Calculated properties

In8Pd4Sr [I4/mmm, no. 139] / DFT-r2SCAN / average QTAIM atomic volume of Sr: 19.2 Å3 / average QTAIM atomic volume of Pd: 20.3 Å3 / average QTAIM atomic volume of In: 21.3 Å3
ThGaNaCl6 [P4_2nm, no. 102] / r²SCAN+rVV10 / minimum thorium–chlorine bond distance d_min: 2.69 Å / minimum sodium–chlorine bond distance d_min: 2.79 Å / minimum gallium–chlorine bond distance d_min: 2.89 Å
Cs2RbCr2Br7 [I4/mmm] / r²SCAN+U+rVV10 / minimum chromium–bromine bond distance d_min: 2.64 Å / minimum cesium–bromine bond distance d_min: 3.60 Å / minimum rubidium–bromine bond distance d_min: 3.67 Å
MnCu6Au2 [C2/m] / DFT-r2SCAN / electric field gradient (EFG) Vzz at manganese nuclei: 1.90 ×10²¹ V/m² / ηQ(Mn): 0.01 / modulus of the manganese nuclear quadrupole coupling e²Qq/h: 15.2 MHz / highest ν_NQR(Mn): 4.56 MHz